Computed values

## GaB$_{3}$N$_{3}$P [P3m1], (11$\bar{2}$0) slab, film 7.2 angstroms in thickness
WC results
electron affinity (EA): 3.97 eV

## sodium gold oxide Na$_{3}$AuO$_{2}$ [P4$_{2}$/mnm], (100) slab, film 14.5 angstroms in thickness
SOGGA results
electron affinity (EA): 1.85 eV

## cesium sodium chromium fluoride Cs$_{2}$NaCrF$_{6}$ [Fm$\bar{3}$m], (110) slab, film 12.2 angstroms in thickness
HSEsol results
electron affinity (EA): 1.59 eV

## rhodium tungsten oxide Rh$_{2}$WO$_{6}$ [P4$_{2}$/mnm], (001) slab, film 13.5 angstroms in thickness
HSE results
remark: doubtful: this k-mesh is coarse for a metal
electron affinity (EA): 3.67 eV